{"formula": "Cu14B14PoSe13S14", "sg": "P1", "xc": "r2SCANh", "calculated electronic band gap Eg with SOC included [eV]": 2.10, "ρ [g/cm^3]": 5.18, "energy above the convex hull of competing phases [meV per atom]": 41}
{"formula": "In8Ga23IrO48", "sg": "P1", "xc": "HSE06", "calculated electronic band gap Eg with SOC included [eV]": 1.58}
{"formula": "Ba7PtTi32O72 (barium platinum titanium oxide)", "sg": "Amm2", "xc": "HSE06", "calculated electronic band gap Eg with SOC included [eV]": 3.07}
{"formula": "ordered LiTa0.125Nb0.875O3", "sg": "R3", "xc": "HSE06", "calculated electronic band gap Eg with SOC included [eV]": 4.99}
{"formula": "In7Ga24SbO48", "sg": "P1", "xc": "HSE06", "calculated electronic band gap Eg with SOC included [eV]": 1.77, "ρ [g/cm^3]": 6.09, "energy above the convex hull of competing phases [meV per atom]": 32}
{"formula": "Mg12W11SeO48", "sg": "C2", "xc": "r2SCANh", "calculated electronic band gap Eg with SOC included [eV]": 4.08, "ρ [g/cm^3]": 6.78, "energy above the convex hull of competing phases [meV per atom]": 18}
{"formula": "Mg6Cd23SnSe30 (magnesium cadmium tin selenide)", "sg": "P1", "xc": "HSEsol", "calculated electronic band gap Eg with SOC included [eV]": 0.94, "ρ [g/cm^3]": 5.21, "energy above the convex hull of competing phases [meV per atom]": 25}
{"formula": "CuZn10GaS12", "sg": "Cm", "xc": "r2SCANh", "calculated electronic band gap Eg with SOC included [eV]": 2.05, "ρ [g/cm^3]": 4.16, "energy above the convex hull of competing phases [meV per atom]": 23}